tetragonal Ba2RuPbS6 in P4/mmm was studied in SCAN+rVV10, where its density of states within about 0.2 eV of the Fermi level equals 0.421 states/eV per atom, its spin polarisation near the Fermi level equals -53.20 % and its largest spin moment on one atom equals 1.975 μB. rhombohedral Ga5N2PAs2 in R3m (biaxial ε_∥ = -0.8%, (0001) plane) was studied in r²SCAN, where its density of states within about 0.2 eV of the Fermi level equals 0.055 states/eV per atom, its energy relative to the unstrained cell equals 1.487 meV/atom and its mean in-plane stress, positive in tension equals -1.674 GPa. Within r²SCAN, CoB in P-6m2 (on the lattice of RuB) is found to have a density of states within about 0.2 eV of the Fermi level of 0.491 states/eV per atom, a mean Fermi velocity of 4.618 10⁵ m/s, a spin polarisation near the Fermi level of -18.87 % and a largest spin moment on one atom of 1.198 μB. SnReS4 in P2/m (on the lattice of SnReSe4) was studied in optB88-vdW, where its density of states within about 0.2 eV of the Fermi level equals 0.599 states/eV per atom, its spin polarisation near the Fermi level equals 38.23 % and its largest spin moment on one atom equals 0.771 μB.